Simulation summary

When ordered Al$_{0.625}$Ga$_{0.375}$N (space group Cm) is calculated with HSE06@PBE, the calculated band gap is 4.41 eV. We ran PBE+D3 on mercury on the aluminum site in BAlP$_{2}$ (space group P-4m2) (1-in-8 replacement) (remark: doubtful: it includes the strain energy of another functional's geometry) and found that its substitution energy is 1.84 eV. We ran PBE on the (11-20) In$_{3}$PAsSb surface (space group P3m1) (thickness t = 8.9 Å) and found that its electron affinity is 4.03 eV. We ran revTPSS on Si$_{4}$Ge$_{3}$C (space group P-43m) (remark: doubtful: it includes the strain energy of another functional's geometry) and found that its energy of mixing from SiC and SiGe in the F-43m structure is 268.6 meV/atom.